Simulation summary

Crystal & Space group & Theory & Density of states within about 0.4 eV of the Fermi energy [states/eV per atom] \\
\hline
Ta3ReS6Se2 & Imm2 & HSE06+D3(BJ) & 0.280 \\
ZrTiPd2Si2 & I-4 & MVS & 0.760 \\